DFT results

rhombohedral C5HfWZr3 [R3m] by PBEsol (remark: doubtful: the cells may differ in a second way, such as a distortion that only some of them made, so their differences needn't come from the stated change) → density of states within about 0.4 eV of the Fermi level 0.237 states/eV per atom
MgGe2O3 [C2/m] by r2SCANh → onset of strong absorption (10 per μm) 3.501 eV, reflectance at 589 nm 14.63 %, refractive index at 589 nm 2.239, extinction coefficient at 589 nm 0.000, refractive index at 193 nm 1.883, extinction coefficient at 193 nm 1.287
rhombohedral Se3SiTe3Y8 [R-3m], bromine dopant on a selenium site (BrSe), 1 in every 6 substituted by r2SCAN → lattice constant a 8.327 Å, lattice constant c 20.95 Å, mean distance from the doped site to its 6 nearest neighbours 2.971 Å, change in volume per atom 0.281 %
monoclinic GaS [C2/m], neutral sulfur vacancy defect (VS) (site 3 of 3), periodic cell with 36 atoms by r2SCAN+D3(BJ) → mean outward shift of the defect site's first shell of neighbours -0.216 Å, largest shift of a host atom 0.315 Å